Computed values

trigonal VNi2P2 [P-3m1]
functional: DFT (r2SCAN)
colour CIELAB (L*): 76
colour CIELAB (a*): 1
colour CIELAB (b*): 2
colour CIELAB (C*): 2

Sc3Rh2PdGa3 [P-62m]
functional: DFT (r2SCAN)
colour CIELAB (L*): 77
colour CIELAB (a*): -2
colour CIELAB (b*): 1
colour CIELAB (C*): 2

V2SnC MAX phase
functional: DFT (r2SCAN)
elastic constant (C11): 244 GPa
elastic constant (C12): 92.2 GPa
elastic constant (C13): 81.3 GPa
elastic constant (C33): 243 GPa
elastic constant (C44): 87.3 GPa

orthorhombic Li2PoO3 [Cmme]
functional: r²SCAN + SOC
valence spin splitting: 0.00 meV
valence spin splitting coefficient α: 0.00 eV Å
conduction spin splitting: 0.00 meV
conduction spin splitting coefficient α: 0.00 eV Å

cubic MgAgGa4 [F-43m]
functional: DFT (r2SCAN)
volume: 18.4 Å³ per atom

Co3Ni [Pmm2]
functional: r²SCAN + SOC
orbital moments (spins along b, Ni): 0.043 μB
orbital moments (spins along c, Ni): 0.039 μB

hexagonal PbTaSe2 [P-6m2]
functional: DFT (r2SCAN)
mean Bader charge (Pb): 0.32 e
mean Bader charge (Ta): 1.53 e
mean Bader charge (Se): -0.92 e

hexagonal Y3RhAg2In3 [P-62m]
functional: DFT (r2SCAN)
states at the Fermi level per eV per atom of its element (Y 4d): 0.85
states at the Fermi level per eV per atom of its element (Rh 4d): 0.58
states at the Fermi level per eV per atom of its element (Ag 4d): 0.048
states at the Fermi level per eV per atom of its element (In 5s): 0.025
states at the Fermi level per eV per atom of its element (In 5p): 0.58

MgZrSb [I4/mmm]
functional: DFT (r2SCAN)
remark: metallic, and in good metals electrons carry most of the heat
bulk over shear modulus: 1.84
longitudinal sound speed: 4.70 km/s
transverse sound speed: 2.64 km/s
mean sound speed: 2.93 km/s
Debye temperature: 305 K
minimum lattice thermal conductivity: 0.68 W/(m K)

triclinic C8H6BrIN2O3 [P-1]
functional: r²SCAN+rVV10
nearest neighbours (C–I): 2.09 Å

tetragonal Zn2GeSe4 [I-4]
functional: DFT (r2SCAN)
hole mass (in the ab plane): 0.57 m_e
hole mass (along c): 0.77 m_e

orthorhombic KMnAuS2 [Cmme]
functional: r²SCAN+rVV10
energy above hull: 0.0 meV/atom
cohesive energy: 3.84 eV/atom
density: 5.17 g/cm³
formation energy with spin-orbit coupling: -0.968 eV/atom

Sc2IrGa3 [P63/mmc]
functional: DFT (r2SCAN)
remark: metallic, and in good metals electrons carry most of the heat
bulk over shear modulus: 1.47
longitudinal sound speed: 5.57 km/s
transverse sound speed: 3.33 km/s
mean sound speed: 3.68 km/s
Debye temperature: 430 K
minimum lattice thermal conductivity: 1.0 W/(m K)

tetragonal Ba2BiCuO6 [I4/mmm]
functional: DFT (r2SCAN)
mean Bader basin volume (Ba): 22.0 Å³
mean Bader basin volume (Bi): 12.2 Å³
mean Bader basin volume (Cu): 8.2 Å³
mean Bader basin volume (O): 12.9 Å³

Er3Ir3Ga8 [Immm]
functional: DFT (r2SCAN)
remark: metallic, and in good metals electrons carry most of the heat
electronic thermal conductivity by Wiedemann Franz at 300 K: 11 W/(m K)
bulk over shear modulus: 1.90
longitudinal sound speed: 4.19 km/s
transverse sound speed: 2.33 km/s
mean sound speed: 2.59 km/s
Debye temperature: 297 K
minimum lattice thermal conductivity: 0.73 W/(m K)

Rh(O2)F4 [P-1]
functional: r²SCAN+rVV10
elastic constant (C11): 127 GPa
elastic constant (C12): 17.7 GPa
elastic constant (C13): 7.0 GPa
elastic constant (C22): 28.0 GPa
elastic constant (C23): 8.8 GPa
elastic constant (C33): 23.6 GPa